When KLaHf2O6 (Amm2) (at 2.5 GPa) is calculated with PBEsol, the largest K–ligand distance in the first coordination shell is 3.090 angstrom and the volume strain ε_V is -1.507 %.
When triclinic potassium gallium bromide (KGaBr6) (P1) (-2% [001] uniaxial strain) is calculated with r2SCAN, the largest K–ligand distance in the first coordination shell is 3.782 angstrom.
When monoclinic Br4 Cl2 K2 Nb1 (C2/m) (P = 1 GPa) is calculated with r2SCAN, the largest K–ligand distance in the first coordination shell is 3.660 angstrom and the volume strain ε_V is -5.376 %.
We ran r2SCAN on monoclinic C2 I1 K1 N2 (C2/m) (+1% [010] uniaxial strain) and found that its largest K–ligand distance in the first coordination shell is 2.916 angstrom.
When monoclinic ordered Rb1.5K0.5CuSb (Pm) (-1.2% [100] uniaxial strain) is calculated with r2SCAN, the largest K–ligand distance in the first coordination shell is 4.583 angstrom and the mean strain normal to the load axis is 0.505 %.
When orthorhombic ordered K0.5Na0.5TaO3 (Amm2) (+1.5% equibiaxial strain in (001)) is calculated with PBEsol, the largest K–ligand distance in the first coordination shell is 2.858 angstrom and the out-of-plane strain ε_⊥ for the (001) orientation is -1.049 %.
When orthorhombic Au2 Bi1 K4 P1 (Amm2) (-2% [100] uniaxial strain) is calculated with HSE06, the largest K–ligand distance in the first coordination shell is 4.232 angstrom and the mean strain normal to the load axis is 0.541 %.
When K2Sn4SeS7 (P1) (+1% biaxial strain in the (010) plane) is calculated with HSE06, the largest K–ligand distance in the first coordination shell is 4.077 angstrom.
We ran PBEsol on KPH (P1) (+1.5% uniaxial strain along [100]) and found that its largest K–ligand distance in the first coordination shell is 2.731 angstrom and its mean strain normal to the load axis is 0.002 %.
We ran r2SCAN on monoclinic potassium gold chloride (KAuCl4) (P2_1/c) (+0.8% [010] uniaxial strain) and found that its largest K–ligand distance in the first coordination shell is 3.564 angstrom.
When monoclinic potassium lithium zinc oxide (KLiZn3O4) (Cm) (+1.5% equibiaxial strain in (001)) is calculated with r2SCAN, the largest K–ligand distance in the first coordination shell is 3.063 angstrom and the out-of-plane strain ε_⊥ for the (001) orientation is -1.873 %.
We ran HSE06 on K2CdGe (Cmcm) (at 3 GPa) and found that its largest K–ligand distance in the first coordination shell is 4.258 angstrom and its volume strain ε_V is -12.67 %.